{"compound": "CaSn3O(PO4)3", "space_group": "P21/m", "method": "r²SCAN", "average partial charge on calcium by Bader partitioning [e]": 1.71, "average partial charge on tin by Bader partitioning [e]": 2.08, "average partial charge on phosphorus by Bader partitioning [e]": 3.86, "average partial charge on oxygen by Bader partitioning [e]": -1.50}
{"compound": "Pu(OH)2Br", "space_group": "P21/m", "method": "r²SCAN+U", "average partial charge on plutonium by Bader partitioning [e]": 2.18, "average partial charge on oxygen by Bader partitioning [e]": -1.30, "average partial charge on hydrogen by Bader partitioning [e]": 0.57, "average partial charge on bromine by Bader partitioning [e]": -0.73}
{"compound": "CaMg14VO16", "space_group": "P4/mmm", "method": "r²SCAN+U", "average partial charge on calcium by Bader partitioning [e]": 1.47, "average partial charge on magnesium by Bader partitioning [e]": 1.74, "average partial charge on vanadium by Bader partitioning [e]": 1.45, "average partial charge on oxygen by Bader partitioning [e]": -1.71}
{"compound": "Cs2Ac2NpSe6", "space_group": "C2/m", "method": "r²SCAN+rVV10", "average partial charge on cesium by Bader partitioning [e]": 0.80, "average partial charge on actinium by Bader partitioning [e]": 2.00, "average partial charge on neptunium by Bader partitioning [e]": 1.94, "average partial charge on selenium by Bader partitioning [e]": -1.26}